{"formula": "LaPdGa2Ge", "sg": "C2", "xc": "mBEEF", "density of states within about 0.4 eV of the Fermi level [states/eV per atom]": 0.264}
{"formula": "Au3Cu", "sg": "Pm-3m, cubic", "case": "substitutional chromium impurity at the gold site (Cr_Au), 8.33% Cr-doped", "xc": "HSE", "density of states within about 0.4 eV of the Fermi level [states/eV per atom]": 0.217, "spin polarisation near the Fermi level [%]": -2.83, "net spin moment of the cell [μB]": 4.424, "largest spin moment on one atom [μB]": 4.041}
{"formula": "Y4SbBi3", "sg": "P2/c, monoclinic", "case": "neutral bismuth vacancy defect (Vac_Bi) (site 1 of 3), 32 atoms/cell", "xc": "r²SCAN", "remark": "doubtful: the average over energy may be far from the value at the Fermi level itself, and can even change the other way", "density of states within about 0.4 eV of the Fermi level [states/eV per atom]": 0.217}
{"formula": "Pd2Cu3Ag2", "sg": "Cm, monoclinic", "xc": "GGA-PBEsol", "density of states within about 0.4 eV of the Fermi level [states/eV per atom]": 0.306, "energy of mixing from Pd2Ag5 and Pd2Cu5 in the C2/m structure [meV/atom]": 50.12}
{"formula": "Mg6VCrO8", "sg": "P4/mmm, tetragonal", "xc": "r2SCAN-L", "density of states within about 0.4 eV of the Fermi level [states/eV per atom]": 0.069, "spin polarisation near the Fermi level [%]": 95.29, "largest spin moment on one atom [μB]": 3.659}
{"formula": "WSnS4", "sg": "Cm", "case": "Ta substituting for W, 1 in 6", "xc": "r2SCAN+rVV10", "density of states within about 0.4 eV of the Fermi level [states/eV per atom]": 0.306}
{"formula": "PtCdAg3", "sg": "Cm, monoclinic", "xc": "r²SCAN", "density of states within about 0.4 eV of the Fermi level [states/eV per atom]": 0.285, "energy of mixing from PtAg4 and PtCd4 in the I4/m structure [meV/atom]": -48.06}
{"formula": "La3Ni7Cu2", "sg": "C2/m, monoclinic", "xc": "r2SCAN+rVV10", "density of states within about 0.4 eV of the Fermi level [states/eV per atom]": 0.631}
{"formula": "ordered W0.5Mo0.5", "sg": "R3, rhombohedral", "xc": "r2SCAN+SOC", "density of states within about 0.4 eV of the Fermi level [states/eV per atom]": 0.478}
{"formula": "Ti6VSb2", "sg": "P-62m, hexagonal", "case": "neutral antimony vacancy defect (Va_Sb), 27 atoms/cell", "xc": "optB86b-vdW", "density of states within about 0.4 eV of the Fermi level [states/eV per atom]": 1.175}
{"formula": "MgRh2NiC", "sg": "P4/mmm, tetragonal", "case": "substitutional silver impurity at the rhodium site (Ag_Rh), 1-in-12 replacement", "xc": "HSE03", "density of states within about 0.4 eV of the Fermi level [states/eV per atom]": 0.281}
{"formula": "ZrAuGaSn", "sg": "Pmmm, orthorhombic", "case": "substitutional thallium impurity at the gallium site (Tl_Ga), 1-in-8 replacement", "xc": "HISS", "density of states within about 0.4 eV of the Fermi level [states/eV per atom]": 0.345}
{"formula": "Cu2Sb-type manganese aluminum germanide", "case": "substitutional iron impurity at the aluminum site (Fe_Al), 1-in-8 replacement", "xc": "GGA-PBEsol", "density of states within about 0.4 eV of the Fermi level [states/eV per atom]": 0.531, "spin polarisation near the Fermi level [%]": -19.71, "net spin moment of the cell [μB]": 16.4, "largest spin moment on one atom [μB]": 2.160}
{"formula": "LiZr3", "sg": "I4/mmm, tetragonal", "case": "neutral lithium antisite on the zirconium site (Li_Zr) (site 2 of 2), 32 atoms/cell", "xc": "r²SCAN", "density of states within about 0.4 eV of the Fermi level [states/eV per atom]": 1.043}
{"formula": "MgSc2Au", "sg": "P4/mmm", "case": "Ag substituting for Mg, 12.5% Ag", "xc": "HSE", "density of states within about 0.4 eV of the Fermi level [states/eV per atom]": 0.380}
{"formula": "CsCl-type PdIn", "case": "substitutional manganese impurity at the palladium site (Mn_Pd), 1-in-16 replacement", "xc": "r2SCAN+rVV10", "density of states within about 0.4 eV of the Fermi level [states/eV per atom]": 0.352, "spin polarisation near the Fermi level [%]": -10.94, "largest spin moment on one atom [μB]": 3.940}
{"formula": "Sc3CuZn3Si2", "sg": "P31m", "case": "neutral Sc-on-Zn antisite, 27-atom cell", "xc": "optB88-vdW", "density of states within about 0.4 eV of the Fermi level [states/eV per atom]": 0.432}
{"formula": "TaWMo3N5", "sg": "P3m1", "case": "neutral Ta vacancy, 40-atom cell", "xc": "OFR2", "density of states within about 0.4 eV of the Fermi level [states/eV per atom]": 0.473}
{"formula": "Sr2Pd3AuGa4", "sg": "P-4m2, tetragonal", "case": "substitutional aluminum impurity at the gallium site (Al_Ga) (site 1 of 3), 1-in-16 replacement", "xc": "GGA-PBEsol", "density of states within about 0.4 eV of the Fermi level [states/eV per atom]": 0.513}
{"formula": "TaWS2Se2", "sg": "R3m", "case": "neutral S vacancy (next to 3 W), 24-atom cell", "xc": "rVV10", "density of states within about 0.4 eV of the Fermi level [states/eV per atom]": 0.433}
{"formula": "Fe2CoSn3", "sg": "Cmmm, orthorhombic", "case": "substitutional platinum impurity at the cobalt site (Pt_Co), 1-in-6 replacement", "xc": "optPBE-vdW", "density of states within about 0.4 eV of the Fermi level [states/eV per atom]": 1.062, "spin polarisation near the Fermi level [%]": -40.11, "net spin moment of the cell [μB]": 25.27, "largest spin moment on one atom [μB]": 1.972}
{"formula": "WMo3C2", "sg": "P2", "case": "neutral Mo interstitial, 24-atom cell", "xc": "r2SCAN+SOC", "density of states within about 0.4 eV of the Fermi level [states/eV per atom]": 0.499}
{"formula": "La2Ni4AgGe3", "sg": "C222", "xc": "r2SCAN+SOC", "density of states within about 0.4 eV of the Fermi level [states/eV per atom]": 0.685}
{"formula": "Ti4Nb3Pd", "sg": "Pmmm", "case": "neutral Pd-on-Nb antisite (site 1 of 2), 32-atom cell", "xc": "HSE", "density of states within about 0.4 eV of the Fermi level [states/eV per atom]": 1.065}